DFT results

Crystal, Space group, Method, Result
Sr3Ga2F8, "I4/mmm, tetragonal", r2SCAN+rVV10, atomic volume 16.2 Å³/atom
KAgBi, "P-6m2, hexagonal", r2SCAN, calculated Eg 0.00 eV